Simulation summary

We ran r2SCAN-D4//ωB97X-D3(BJ) on the gas-phase reaction e + SF5Br → SF5 + Br⁺ + 2e (remark: not checked against measurements) and found that its 0 K thermochemical limit for the reaction is 13.59 eV. We ran a mean-field microkinetic model on RPBE//rev-vdW-DF2 (worse than guessing on published processes) on Mo growth on Mo(110) by thermal ALD with sequential exposures to MoO2Br2 and AlH3(N(CH3)3) (doses: 10 Pa for 2 s then 100 Pa for 10 s, with 5 s purges) (remark: this model missed its lab check; saturation is unsure, as dense layers rebuild the surface; no growth of Mo, with solid Al2O3 favoured; that may be false, as this functional puts deposition too far uphill; the co-reactant alone keeps depositing its own metal) and found that its net GPC (Mo, 100 °C) is 0.00 atoms/nm². We ran optB88-vdW//r2SCAN+rVV10 on the reaction O-H* + AlMe3 → O-AlMe2* + CH4 (AlMe3 = trimethylaluminium) at a full inhibitor layer of acetic acid (bound by AcOH + OH* → C2H3O2* + H2O; 3.4 per nm²), less one molecule per cell, on a-SiO2 with a surface OH coverage of 4.1 per nm² (lateral cell area: 1.45 nm²) (remark: not checked against measurements; one patch of a glass that a learned potential made; the slab has a lower form) and found that its apparent barrier (transition state vs. separated reactants) is -0.52 eV, its ΔE‡ (from the adsorbed state) is 0.61 eV, its transition-state energy difference between the inhibited and uninhibited surfaces (inhibited − uninhibited, each at its best site) is 0.42 eV, its energy change of reaction from isolated reactants to adsorbed products is -2.35 eV and its reaction energy including product desorption, relative to the separated reactants is -2.16 eV. When anatase TiO2 with 2 Al for Ti and 2 Ta for Ti in 8 formula units (lowest arrangement found, stress-free, space group C222) is calculated with DD-PBE0 on r2SCAN+rVV10 geometries (remark: not checked against measurements), the calculated band gap is 4.17 eV. When substitutional point defect Co_N in an unsupported h-BN monolayer is calculated with dielectric-dependent range-separated hybrid r2SCAN (remark: such values missed their lab check), the (+/0) charge transition level above the VBM is 2.64 eV, the (+1/0) charge transition level relative to the vacuum level is -5.21 eV, the acceptor ionization energy (0/−) is 6.05 eV and the (0/-1) charge transition level relative to the vacuum level is -1.79 eV. We ran r²SCAN on La-substituted GaN in the layered hexagonal phase, kept flat, with La at 33.3% cation-site occupancy (σ = 0, single SQS configuration, Ga32La16N48) (remark: not checked against measurements) and found that its relative energy (wurtzite phase = 0) is 281.9 meV per formula unit. When an In atom (with a share of the trapped electrons; neighbours O at 2.07, 2.30 and 2.31 Å; nearest metal In at 2.80 Å; 1.41 Å from the defect) at an O vacancy holding one H (charge -1; as H on metal; the missing O was bonded to 2 In and 1 Zn; nearest metals In at 1.4 Å, In at 2.4 Å, Zn at 2.6 Å, Ga at 3.1 Å and In at 3.7 Å) in amorphous InGaZnO4 of low density (4.75 g/cm³) is calculated with HSE06 ΔSCF on r2SCAN geometries (remark: not checked against measurements; a learned potential made the glass; metals trap two of the electrons, and in HSE06 such forms are almost never as stable as charge +1; without the cell's charged background, about 0.2 eV higher per unit of positive charge), the ΔEB(In 3d) with respect to the pristine-film In average is -0.51 eV. We ran r2SCAN+rVV10 on titanium-doped ZrO2, monoclinic P21/c polymorph, 6.25% cation-site doping (epitaxial constraint: polar phase (001), biaxial strain +3%, orientation of lowest energy for this phase, 1 SQS, Zr30Ti2O64) (remark: not checked against measurements) and found that its energy referenced to the polar Pca21 film is -88.3 meV per formula unit. We ran r2SCAN+rVV10 on the etch step *Hf + *OH + HF(g) + H2O(g) → *Hf-F + H2O(g) + H2O(g) (HF turning OH into H2O, with H2O as the proton's relay) on amorphous HfO2 surface with 6.7 OH nm⁻² (lateral cell area of 1.19 nm²) (remark: not checked against measurements; a better way to the gas may need less; one patch of a glass that a learned potential made) and found that its ΔE_des for both gaseous products is 1.27 eV. When BaZnPb (P63/mmc) (r2SCAN structure) is calculated with r2SCAN + Boltzmann transport with a constant mean free path (remark: not checked against measurements), the orbital contribution to the transverse MR ratio (3-axis avg., B·λ = 100 T·nm) is 2.9 %, the orbital contribution to the transverse MR ratio (3-axis avg., B·λ = 1000 T·nm) is 110 %, the relative resistivity change from orbital motion in a longitudinal magnetic field, averaged over three axes at Bℓ = 100 T nm is 0.23 % and the relative resistivity change from orbital motion in a longitudinal magnetic field, averaged over three axes at Bℓ = 1000 T nm is 2.8 %. When the O_i defect in AlN (aluminum nitride) (neutral defect, directionally averaged) is calculated with r2SCAN + T-matrix and Boltzmann transport (remark: this method missed its lab check), the n_defect for a 10% reduction in κL at room temperature is 8.7e+18 per cm³ and the n_defect for a 50% reduction in κL at room temperature is 1.4e+20 per cm³. We ran PBEsol ΔSCF on r2SCAN+rVV10 geometries on a surface Al atom (bonded to 3 O, and to O of the adsorbate; 0.3 Å above the adsorbate-free surface's top heavy atom) beside intact adsorbed acetone on bare, unpassivated (0001) surface of the α polymorph of Al2O3 (adsorbate coverage of 0.73 per nm²) (remark: its calibration, in a metal, may not carry over) and found that its Al 2p3/2 BE (vs. E_vac of the adsorbate-free surface, one-point calibration to experiment) is 78.37 eV. When Ga–As oxidation by H2O2(aq) in GaAs modeled as the Ga(OH)2(H2O)-AsH2 cluster (4 extra explicit H2O, [etchant] = 1 M, multistep oxidation pathway) is calculated with ωB97M-V/SMD//B3LYP-D4 (remark: this method missed its lab check; probably too high, as this functional overestimates saddles with a long O-O bond; includes the metal's uptake of water; the metal may hold too few waters), the electronic energy of the first transition state relative to the separated reactants (As-O forms, O-O breaks and 2 H transfers) is 46.6 kJ/mol. We ran optB88-vdW//rev-vdW-DF2 on the reaction Al(C2H5)2(EtCp)* → Al(C2H5)2* + (EtCp)* on Al/Co-terminated CoAl(110) (remark: this method puts whole depositions too far uphill) and found that its energy change of the surface reaction, each species adsorbed on its own is 0.08 eV. We ran PBE0-D3(BJ)//ωB97X-D3(BJ) on the reactant complex of the gas-phase protolysis Al(CH3)3 + CH3CH(CH3)OH → Al(CH3CH(CH3)O)(CH3)2 + CH4 (singlet) (remark: not checked against measurements) and found that its 298 K enthalpy referenced to the isolated reactants is -83.6 kJ/mol. When the first transition state in the aqueous cleavage of the Si-H bond of Si(OSiH3)3-H (a cluster model of silicon's native oxide) by H2F3⁻ (3 further explicit waters, etchant at 1 mol/L, associative path; at this point: Si-F forms and 2 H transfers) is calculated with ωB97M-V/SMD//B3LYP-D4, the Wiberg bond index of the Si–H bond to the leaving group is 0.83, the partial charge on the central Si from IAO population analysis is 1.65 e, the net atomic charge of the leaving H from IAO population analysis is -0.21 e and the Si-F Wiberg bond order (forming bond) is 0.10. We ran harmonic transition-state theory on RPBE//rev-vdW-DF2 on CH2NH2* → CHNH2* + H* on Si-terminated HfSi(210) (b < c < a) and found that its log10 k_fwd (s⁻¹) at 200 °C is 4.9, its log10 k_fwd (s⁻¹) at 300 °C is 6.3, its log10 k_fwd (s⁻¹) at 400 °C is 7.3 and its log10(k_rev/s⁻¹) at 300 °C, per site at unit coverages is 5.1. We ran RPBE on rescaled rev-vdW-DF2 geometries on As_Si in CoSi(100) (Co/Si-terminated, site depth 3.0 Å) (remark: the same calculation in rev-vdW-DF2 missed its lab check on pure metals; the clean slab may be magnetic) and found that its ΔE for host + AsH3(g) → host with As in place of one Si + 3/2 H2(g) + Si(s) is 1.00 eV. We ran HSE06+D3(BJ)//r2SCAN+rVV10 on a 4-atom Ru cluster on bare GaN(10-10) (unreacted with the surface) (remark: the same calculation in r2SCAN+rVV10 missed its lab check; a larger cell may hold a lower, longer shape; the program warned about an electronic state) and found that its energy of the heaped or upright form less the flat-lying form is 0.07 eV. When one Au atom on free-standing pristine monolayer 1H-MoTe2 (where it lands, in a periodic sheet of 63 atoms) is calculated with HSE06+rVV10 on r2SCAN+rVV10 geometries, the E_HOMO − E_vac (atom side) is -4.87 eV and the bottom empty electronic level, measured from the vacuum level on the side where the atom sits is -4.17 eV. When a vacancy of Si in HfSiO4 (I41/amd) (charge -3, spin 1/2, about Cs symmetry, nucleus: O with 2 Hf at 2.05 to 2.13 Å and 1 O at 2.22 Å, with the most spin) is calculated with DD-PBE0 on HSE06 geometries (remark: this charge is never the stable one), the a_iso(¹⁷O) is -70.5 MHz, the ¹⁷O anisotropic HFCC A_aniso (A∥ = A_iso + 2A_aniso) is -131 MHz, the eQV_zz/h at the ¹⁷O nucleus is -14.7 MHz and the local spin population from Voronoi analysis is 0.874 electrons. When the polar o-phase of ZrO2 (Pca2_1) with Ge substituting 3.12% of the cations and 1.56% of the O sites left vacant without charge compensation (σ = 0, single SQS configuration, Zr31GeO63) is calculated with r2SCAN+rVV10, the cell volume normalized per cation site is 33.98 Å^3 and the mean polar displacement of the anions from their fluorite sites is 0.266 Å. When gaseous TaCl4F in the saturated vapor over solid Ta4Cl16F4 (molecular solid, space group: I-4, formula units per primitive cell: 1) is calculated with r2SCAN+rVV10//rev-vdW-DF2 (remark: the same calculation in rev-vdW-DF2 missed its lab check on differences between like compounds; melting and decomposition are ignored), the yi at T_sat(1 Torr) is 1. We ran binary-encounter-Bethe (BEB) theory on Hartree-Fock orbitals with an ωB97M-V threshold on gaseous TiCp2Me2 (name: bis(cyclopentadienyl)dimethyltitanium) (remark: not checked against measurements; Hartree-Fock's electronic state may differ from DFT's) and found that its kiz (Maxwellian, Te = 2 eV) is 1.1e-15 m³/s, its kiz (Maxwellian, Te = 3 eV) is 7.8e-15 m³/s, its kiz (Maxwellian, Te = 5 eV) is 4.5e-14 m³/s and its kiz (Maxwellian, Te = 10 eV) is 2.2e-13 m³/s.